{"compound": "bixbyite In2O3", "space_group": "Ia-3", "system": "Hf on In's site next to N on O's site, in its lowest form at each charge", "method": "DFT (r2SCAN)", "remark": "the pair may not be bound; not checked against measurements", "E(1+/0) - E_VBM [eV]": 0.82, "shift per unit pressure of the (+1/0) defect level measured from the valence band edge, ET − EV [meV/GPa]": -6, "pressure dependence of the (+1/0) level depth below EC, d(EC − ET)/dP [meV/GPa]": 40}
{"compound": "a-HfO₂/a-InGaZnO₄ interface with a nearby oxygen vacancy", "system": "in the amorphous HfO₂, 1.1 Å away from interface 1", "method": "DFT (r2SCAN)", "remark": "one site in one model; one charge is only metastable; the defect moves or rebonds away from this site; a lower state of another sort isn't counted; a lower structure may be missing; the same calculation in HSE06 missed its lab check", "(+2/+1) charge transition level above the a-InGaZnO₄ VBM [eV]": 4.99, "(+2/0) charge transition level above the a-InGaZnO₄ VBM [eV]": 4.03}
{"compound": "Ga₂O₃ with an amorphous structure", "system": "O atom (bonded to 3 Ga; to 4 Ga without the defect; 2.36 Å from the defect) at an O vacancy (charge 0; the missing O was bonded to 3 Ga; nearest metals Ga at 1.6 Å, Ga at 1.7 Å, Ga at 1.8 Å, Ga at 3.2 Å and Ga at 3.4 Å)", "method": "DFT (r2SCAN)", "remark": "not checked against measurements; a learned potential made the glass; with the core hole its sign may differ", "initial-state O 1s core-level shift (CLS) from the mean O binding energy in the defect-free film [eV]": 0.20, "defect-induced initial-state shift in the O 1s binding energy of the same atom [eV]": 0.01}
{"compound": "gas-phase dissociative ionization e⁻ + La(OH)(OiPr)2 → La(OH)(OiPr) + OiPr⁺ (rearranged) + 2 e⁻", "method": "ωB97M-V//ωB97X-D3(BJ)", "remark": "not checked against measurements", "thermochemical threshold at 0 K [eV]": 10.34}
{"compound": "a-In-Ga-O (cation ratio In:Ga = 1:5)", "system": "O atom (bonded to 3 Ga; 2.91 Å from the defect) at an O vacancy holding one H (charge -1; as H on metal; the missing O was bonded to 1 In and 2 Ga; nearest metals In at 1.8 Å, Ga at 2.0 Å, Ga at 2.2 Å, Ga at 3.3 Å and Ga at 3.5 Å)", "method": "DFT (r2SCAN)", "remark": "such values missed their lab check; a learned potential made the glass; metals trap two of the electrons, and in HSE06 such forms are almost never as stable as charge +1", "¹⁷O C_Q [MHz]": 5.34, "electric-field-gradient (EFG) asymmetry η": 0.36}
{"compound": "GaAs", "system": "tungsten interstitial, charge +3, spin 3/2, about Td symmetry, nucleus: Ga with 4 As at 2.37 to 2.53 Å and 1 W at 2.69 Å, 2.69 Å from the atom with the most spin, mean of 4 alike", "method": "r2SCAN on HSE06 geometries", "remark": "the isotropic part lacks core polarization; in a test radical the isotropic part was over 25% off the all-electron value", "⁶⁹Ga isotropic hyperfine coupling [MHz]": -40.0, "⁶⁹Ga anisotropic hyperfine parameter b (A∥ = a + 2b) [MHz]": -0.42}
{"compound": "cristobalite-like GeSe₂", "space_group": "I-42d, no. 122", "system": "iridium substitutional on germanium", "method": "DD-RSH-CAM", "shortest Ir–Se separation, defect charge +1 [angstrom]": 2.32, "displacement of Ir from the lattice site in charge state +1 [angstrom]": 0.02, "shortest Ir–Se separation, defect charge 0 [angstrom]": 2.32, "displacement of Ir from the lattice site in charge state 0 [angstrom]": 0.19, "shortest Ir–Se separation, defect charge -1 [angstrom]": 2.34, "displacement of Ir from the lattice site in charge state -1 [angstrom]": 0.48}
{"compound": "substitutional Mn on an Si site at the coincidence interface between tetragonal WSi₂(110) and Si-terminated cubic 3C-SiC(111)", "system": "area per solute 0.71 nm², supercell with 4:9 surface cells, rotation angle 0.2°, in-plane strains in SiC of -1.7% and -2.5%", "method": "DFT (r2SCAN)", "remark": "this method missed its lab check; an idealized interface, with no sites tried inside the SiC; may not be fully relaxed; includes a transfer of charge that parted faces wouldn't have", "Rice-Wang ΔW_sep per solute, solute retained on the cleaved SiC surface (< 0 embrittling) [eV]": 0.93, "W_sep(segregated) − W_sep(clean) per unit area, solute on the SiC fracture surface [J m-2]": 0.21}
{"compound": "CaF2", "space_group": "Fm-3m", "system": "interstitial Zn, in the lowest form on its migration path", "method": "DFT (PBEsol)", "remark": "not checked against measurements", "principal value of the isotropic elastic dipole tensor, P, for q = 0 (positive = expansive) [eV]": 11.6}
{"compound": "a single P adatom on Ir(100)", "method": "transition-state theory on r2SCAN+rVV10", "remark": "this method missed its lab check on barriers", "hopping rate per path in the easiest direction at 25 °C [s⁻¹]": 1.5e-09, "hopping rate per path in the easiest direction at 100 °C [s⁻¹]": 3.2e-05, "hopping rate per path in the easiest direction at 250 °C [s⁻¹]": 2.7, "hopping rate per path in the easiest direction at 400 °C [s⁻¹]": 1400}
{"compound": "gaseous Ti(CH2tBu)Cl3⁺", "system": "doublet, cation of: trichloro(neopentyl)titanium", "method": "ωB97X-D3(BJ)", "remark": "the ion is at best metastable", "ZPE [eV]": 4.154}
{"compound": "surface-hydroxylated m-HfO₂(-111) (2.3 OH_t and 2.3 OH_br per nm²)", "system": "C atom (in C4H10Ga; bonded to 2 H, C and Ga; one of 2 alike) of the adsorbed product of the step O-H* + GaEt3 → O-GaEt2* + C2H6, θ = 0.76 nm⁻²", "method": "HSE06 ΔSCF on r2SCAN+rVV10 geometries", "remark": "not checked against measurements; the product may have lower forms", "C 1s chemical shift relative to C bonded to 2 H, C and Ga in gas-phase Ga(C2H5)3 [eV]": -0.72}
{"compound": "wurtzite GaN", "space_group": "P63mc", "system": "S on N's site next to interstitial H, net spin 0 μB at charge +2 and 1 μB at charge +1", "method": "DD-r2SCAN", "remark": "one charge is never the lowest (negative U); the pair isn't bound at some charges; such barriers missed their lab check, and real ones can be far lower", "Eb,p (classical, CC diagram, q = +1 before capture) [eV]": 1.85}
{"compound": "antipolar o-ZrO₂ (Pbca) with 3.12% of cation sites occupied by Ba and 6.25% by Nb", "system": "zero external stress, random alloy modelled by one Zr₂₉Nb₂BaO₆₄ SQS", "method": "r2SCAN+rVV10", "remark": "not checked against measurements", "shortest pseudocubic lattice parameter [angstrom]": 5.045, "intermediate pseudocubic lattice constant [angstrom]": 5.102, "max(apc, bpc, cpc) [angstrom]": 5.273}
{"compound": "Ge/Ce co-substituted Pca2₁ ZrO₂ (Ge on 3.12% of cation sites, Ce on 3.12% of cation sites)", "system": "stress-free, single Zr₃₀GeCeO₆₄ special quasirandom structure, collective polarization reversal through the Pbcm intermediate with oxygen crossing the cation planes", "method": "HSE06 on r2SCAN+rVV10 geometries", "calculated electronic band gap (at the transition state) [eV]": 4.00}
{"compound": "substitutional nitrogen (N_O) with additional hydrogen near the a-SiO₂/a-InGaZnO₄ heterointerface", "system": "in the amorphous InGaZnO₄, 3.0 Å away from interface 1", "method": "DFT (r2SCAN)", "remark": "one site in one model; shallow levels aren't counted; the passivant doesn't stay bonded at the defect; includes a wider rearrangement of the stack; a more oxidized form may be more stable", "stable charge state at the a-InGaZnO₄ VBM [e]": 6, "q(EF = E_CBM), a-InGaZnO₄ [e]": 0.00}
{"compound": "oxygen vacancy with 2 incorporated hydrogen atoms near the interface of amorphous ZrO₂ on amorphous SiO₂", "system": "in the amorphous ZrO₂, 1.2 Å away from interface 1", "method": "DFT (r2SCAN)", "remark": "one site in one model; not checked against measurements", "energy required to remove 2 H as free atoms, with the charge staying at +1 [eV]": 4.97, "energy required to remove 2 H as free atoms, with the charge staying at 0 [eV]": 6.13, "−ΔE for the capture of 2 free H atoms, EF at the CBM of a-ZrO₂ [eV]": 6.13}
{"compound": "B diffusion along the coincidence interface of Rh(111) with Al-terminated α-Al₂O₃(0001)", "system": "3:1 surface unit cells, twist angle 30°, in-plane strain in Al₂O₃ of -2.2% and -2.2%", "method": "RPBE", "remark": "the same calculation in r2SCAN missed its lab check; an idealized interface; the cell's two interfaces act on each other across the thin layer", "[-101] diffusion activation energy, migration plus any defect formation [eV]": 1.27, "[1-21] diffusion activation energy, migration plus any defect formation [eV]": 1.27}
{"compound": "reaction Co(tmeda)Cl2* → Co(tmeda)Cl* + Cl* on Co/Si-terminated CoSi(100) precovered with 10.2 H per nm²", "system": "1.56 nm² cell, tmeda: tetramethylethylenediamine", "method": "harmonic transition-state theory on optB88-vdW//rev-vdW-DF2", "remark": "the same calculation in rev-vdW-DF2 missed its lab check on clean surfaces' barriers; may be too fast, as any rise to the separated fragments isn't counted", "log10 of the forward rate coefficient in s⁻¹ at 200 °C": 13.0, "log10 of the forward rate coefficient in s⁻¹ at 300 °C": 13.1, "log10 of the forward rate coefficient in s⁻¹ at 400 °C": 13.1, "log10 of the reactive sticking coefficient at 300 °C, neglecting site blocking by the layer": 0.0}
{"compound": "beta-Si3N4", "space_group": "P63/m", "system": "Rh on Si's site, charge -1, spin 1, about C1 symmetry, nucleus: Rh with 4 N at 1.91 to 2.05 Å, part of the defect and with the most spin", "method": "r2SCAN on HSE06 geometries", "remark": "transition-metal guests' couplings missed their lab check; the orbital term is left out, and may be large", "isotropic hyperfine constant a_iso of rhodium-103 [MHz]": 42.7, "anisotropic ¹⁰³Rh hyperfine constant b (A∥ = a + 2b) [MHz]": 15.6}
{"compound": "bare NiAl(110) surface", "system": "C atom (in a molecule with no bond to the surface; bonded to H, 2 C and Ru; one of 8 alike) of intact adsorbed Ru(EtCp)2, θ = 1.08 nm⁻²", "method": "PBEsol ΔSCF on r2SCAN+rVV10 geometries", "remark": "not checked against measurements; the hole is probably overscreened in this small cell", "core-level C 1s binding-energy shift (relative to C bonded to H, 2 C and Ru in gaseous Ru(EtCp)2, a mean over 8 such atoms, after adding the adsorbate-free surface's work function) [eV]": -0.82}
{"compound": "a-In-Zn-O (cation ratio In:Zn = 1:1)", "system": "O atom (bonded to 1 In and 3 Zn; 3.45 Å from the defect) at an O vacancy (charge +2; the missing O was bonded to 1 In and 2 Zn; nearest metals Zn at 2.0 Å, Zn at 2.1 Å, In at 2.2 Å, Zn at 3.4 Å and Zn at 3.6 Å)", "method": "DFT (r2SCAN)", "remark": "such values missed their lab check; a learned potential made the glass", "¹⁷O C_Q [MHz]": 2.78, "electric-field-gradient (EFG) asymmetry η": 0.49}
{"compound": "short-circuited Rh(111)/Hf₀.₅Zr₀.₅O₂(111)/Rh(111) capacitor with the film in the ferroelectric Pca2_1 phase", "system": "6 cation planes thick, ordered alloy, fcc Rh strained to fit the film, abrupt single-domain model, polarization counted from cubic fluorite, with 1/2 F added for each outermost cation at its top interface, polarized away from the top interface", "method": "PBEsol on r2SCAN+rVV10 geometries", "remark": "not checked against measurements; includes any change in the interface's reconstruction", "energy change from the stoichiometric interface (relative to F2 at 0 K, uncorrected) [eV per F added]": -2.80}
{"compound": "α-cristobalite SiO2(101) with 4.9 single silanols per nm²", "system": "band of the O-H stretch of hydrogen-bonded OH bonded to Si (one mode per cell) at the reacting site after the step B-O-H* + HfCl4 → B-O-HfCl3* + HCl (earlier: BCl3 binds at O-H and loses Cl as HCl, then H2O replaces the grafted group's Cl with OH, releasing HCl (twice)), 1.6 nm² cell", "method": "rev-vdW-DF2", "remark": "the product may have lower forms", "⟨d⟩ of the stretching bonds [angstrom]": 0.996}